crystal  case  functional  remark  binding energy offset of the cobalt 2p3/2 photoemission peak from the substrate's own peak [eV]  ΔBE_initial(Co 2p3/2) vs. substrate peak [eV]  Co 2p3/2 core-level shift from the substrate line (final-state part only) [eV]
bare Co(0001) slab  surface Co atom (bonded to 9 Co, and to Cl of the adsorbate; 0.1 Å above the adsorbate-free surface's top heavy atom; one of 4 alike) beside intact adsorbed MoOCl4, surface coverage 1.19 nm⁻²  r2SCAN ΔSCF on r2SCAN+rVV10 geometries  its lab check passed, but had no case like this; at best metastable, as a reacted form is lower; about the mean of a spin-split line  -0.14  -0.18  0.04